Crystal, Case, Functional, Remark, Result
dissociative ionization of gaseous RuOBr3 into RuBr3 + O⁺ + 2 e⁻ by electron impact, -, CCSD(T)//ωB97X-D3(BJ), not checked against measurements; some of this molecule's thresholds have a large triples correction, thermodynamic energy threshold E_thr at 0 K 17.85 eV
"Rh_2 cluster on OH/H-terminated Si(100)-(2×1) (one OH and one H per dimer, all OH on the same side of the dimer row)", "putative ground state, reactive adsorption included", DFT-PBEsol, "the same calculation in r2SCAN+rVV10 missed its lab check; an atom lies within the surface; it reacts with the surface, and a lower structure may well be missing", "E_form per atom (vs. bulk metal) 0.42 eV; per-atom atomisation energy of the adsorbed cluster into gas-phase atoms, leaving the clean slab 6.26 eV"
the reaction I2* → 2 I* on Al/Ir-terminated IrAl(110), -, r2SCAN+rVV10//rev-vdW-DF2, "the same calculation in rev-vdW-DF2 missed its lab check; no saddle, as the path falls straight to the products; a reactant or product has no intact minimum", E_max of the proposed path vs. gas-phase reactant -1.21 eV
α-cristobalite SiO2(101) at a hydroxyl coverage of 4.9 nm⁻² (one OH per silanol Si), "reaction O-H* + SiH3(NiPr2) → O-SiH2(NiPr2)* + H2 (first ligand exchange), cell area 1.63 nm²", transition-state theory on r2SCAN+rVV10, this method missed its lab check on barriers, "log10 surface reaction rate constant (s⁻¹, from the adsorbed state, 100 °C) -7.9; log10 surface reaction rate constant (s⁻¹, from the adsorbed state, 200 °C) -3.7; log10 surface reaction rate constant (s⁻¹, from the adsorbed state, 300 °C) -1.0; log10 surface reaction rate constant (s⁻¹, from the adsorbed state, 400 °C) 0.9"